Simulation summary

At the r2SCAN level, ScSn$_2$ in I4$_1$/amd shows a calculated E$_{gap}$ of 0.00 eV.
According to r2SCAN, AgAlI4 in I-4 has an enthalpy of formation of -0.66 eV per atom.